DFT results

| compound | space group | theory | result |
|---|---|---|---|
| LaNb6Sn6 | Immm | DFT (r2SCAN) | mean imaginary part of the interband dielectric function from 800 to 2500 nm 42 |
| V₄SiTe₄ | Pbam, orthorhombic | r2SCAN+rVV10 | V 3d contribution to N(E_F) in states per eV per V atom 0.40; Si 3p contribution to N(E_F) in states per eV per Si atom 0.005; Te 5s contribution to N(E_F) in states per eV per Te atom 0.001; Te 5p contribution to N(E_F) in states per eV per Te atom 0.27 |